Crystal  Symmetry  Functional  Result  experiment
W26C27  No. 38  r²SCAN  ρ_calc 15.15 g/cm³; decomposition energy (negative if stable) 99 meV atom⁻¹; cohesive energy 7.86 eV atom⁻¹; density of states at the Fermi level 0.10 per eV per atom  -
CsInSb  C2/m  r²SCAN+rVV10  ρ_calc 5.01 g/cm³; decomposition energy (negative if stable) 30 meV atom⁻¹; cohesive energy 2.58 eV atom⁻¹  -
Be3Zn2MgTe6  No. 122  r²SCAN+rVV10  ρ_calc 5.07 g/cm³; decomposition energy (negative if stable) 25 meV atom⁻¹; cohesive energy 3.21 eV atom⁻¹  -
B20 RuSi  -  r²SCAN+rVV10  ρ_calc 8.29 g/cm³; decomposition energy (negative if stable) -76 meV atom⁻¹; cohesive energy 6.42 eV atom⁻¹  density = 8.25 g/cm³ (FeSi type)